Calculated properties

Compound & Symmetry & Case & Theory & Density of states N(E) averaged over approximately E$_F$ ± 0.4 eV [states/eV per atom] \\
\hline
A15 Nb3Ge & Pm-3n & Ga substituting for Ge, 12.5% Ga & optB88-vdW & 1.118 \\